Simulation summary

Q: What does Stillinger-Weber (force field) give for a two-dimensional (2D) nanosheet of W2SeTe3 (remark: without LO-TO splitting)?
A: The maximum zone-center phonon frequency (no LO-TO splitting) is 322 cm^-1.